Calculated properties

Calculations on Hf on Mg's site in MgZn3Se4 [P-43m] (an ordered alloy) with DD-RSH-CAM yield a r_min(Hf–Se), charge state q = +2 of 2.51 Å, a Hf dopant offset from the lattice site at q = +2 of 0.01 Å, a r_min(Hf–Se), charge state q = +1 of 2.58 Å, a Hf dopant offset from the lattice site at q = +1 of 0.00 Å, a r_min(Hf–Se), charge state q = 0 of 2.61 Å and a Hf dopant offset from the lattice site at q = 0 of 0.01 Å.